crystal & space group & system & functional & remark & result & lab value \\
\hline
calcium titanium trioxide & R$\bar{3}$ & - & GGA-PBEsol & - & static relative permittivity 19 & CaTiO3 (perovskite, Pnma): static permittivity = 160 (ceramic, 298 K) \\
HfZrSb & C2/c & - & optB88-vdW & - & density of states within about 0.4 eV of the Fermi energy 0.687 states/eV per atom & - \\
Sc$_{2}$SiGeS$_{6}$ & R3 & in the Sc$_{2}$SiGeSe$_{6}$ lattice & rVV10 & without LO-TO splitting & highest optical phonon frequency at Γ 451 cm-1 & - \\
HP-clinoenstatite magnesium metasilicate & - & - & DD-PBE0 & - & theoretical E$_{g}$ (direct) 8.709 eV & MgSiO3 (enstatite, Pbca): band gap = 8.8 eV (300 K, normal-incidence specular reflectance) \\